Computed values

## cubic barium metatitanate, (001) biaxial strain, ε = -0.8%
rigid-ion Morse (force field) results
total energy per atom referenced to zero strain: 1.096 meV atom⁻¹
average in-plane normal stress (+ tensile, − compressive): -1.730 GPa

## tetradymite-type Sb2SeTe2 in R-3m, +1.6% biaxial strain in the (0001) plane
PET-OMat-S+D3(BJ) (machine-learned potential) results
total energy per atom referenced to zero strain: 0.416 meV atom⁻¹
average in-plane normal stress (+ tensile, − compressive): 0.198 GPa

## BNbRu in P6̄2m, hexagonal, under uniaxial strain of -3% in the [112̄0] direction
PBE results
remark: doubtful
total energy per atom referenced to zero strain: 12.30 meV atom⁻¹

## tungstia in Pm3̄m, cubic, (110) biaxial strain, ε = +1.5%
PBEsol results
total energy per atom referenced to zero strain: 8.189 meV atom⁻¹
average in-plane normal stress (+ tensile, − compressive): 6.387 GPa

## ThCr2Si2-type As₂LaPd₂, (001) biaxial strain, ε = -2%
PET-OMAD-S (machine-learned potential) results
total energy per atom referenced to zero strain: 5.606 meV atom⁻¹
average in-plane normal stress (+ tensile, − compressive): -2.392 GPa

## Co3PtNi3 in R3m, +2% uniaxial strain along [0001], other dimensions held
PET-OMat-S (machine-learned potential) results
total energy per atom referenced to zero strain: 5.138 meV atom⁻¹
uniaxial normal stress (compression negative): 6.820 GPa

## CrN₃Ti₂ in P3̄m1, trigonal, under uniaxial strain of +3% in the [0001] direction
SevenNet-0 (machine-learned potential) results
total energy per atom referenced to zero strain: 5.099 meV atom⁻¹
uniaxial normal stress (compression negative): 5.422 GPa

## InAlO3 in P63/mmc, -1% biaxial strain in the (10-10) plane
PET-OMAD-S (machine-learned potential) results
total energy per atom referenced to zero strain: 2.069 meV atom⁻¹
average in-plane normal stress (+ tensile, − compressive): -3.059 GPa

## Br₄CuGa, isolated sheet, both in-plane lattice constants changed by +4%
PBEsol results
total energy per atom referenced to zero strain: 17.97 meV atom⁻¹
mean normal membrane stress (tension positive): 1.674 N/m

## GaInP₂ in P3m1, trigonal, sheared by +4.5% between the [112̄0] and [11̄00] axes
GFN1-xTB (tight binding) results
total energy per atom referenced to zero strain: 5.022 meV atom⁻¹
shear stress σ_s: 1.498 GPa

## As₅Ga₄In in Imm2, orthorhombic, (001) biaxial strain, ε = +2%
PBE results
total energy per atom referenced to zero strain: 5.430 meV atom⁻¹
average in-plane normal stress (+ tensile, − compressive): 1.771 GPa

## CaPSY in P4/mmm, tetragonal, under biaxial strain of -2.4% in the (100) plane, other dimensions fixed
MACE-MPA-0 (machine-learned potential) results
total energy per atom referenced to zero strain: 14.05 meV atom⁻¹
average in-plane normal stress (+ tensile, − compressive): -4.317 GPa

## SSe₆Zn₇ in Imm2, orthorhombic, under uniaxial strain of +2.4% in the [100] direction
Stillinger-Weber (force field) results
total energy per atom referenced to zero strain: 3.097 meV atom⁻¹
uniaxial normal stress (compression negative): 1.903 GPa

## Hf₅N₈Ti₃ in C2/m, monoclinic, sheared by +5.4% between the [010] and [001] axes
MACE-MPA-0 (machine-learned potential) results
total energy per atom referenced to zero strain: 12.96 meV atom⁻¹
shear stress σ_s: 7.076 GPa

## Mo₅W₃ in C2/m, monoclinic, sheared by +6.75% between the [001] and [010] axes
EAM (force field) results
total energy per atom referenced to zero strain: 31.35 meV atom⁻¹
shear stress σ_s: 9.245 GPa

## F₇GeTl₃ in P4/mbm, tetragonal, (001) biaxial strain, ε = -1.6%
PET-MAD-S 1.6 (machine-learned potential) results
total energy per atom referenced to zero strain: 1.231 meV atom⁻¹
average in-plane normal stress (+ tensile, − compressive): -0.736 GPa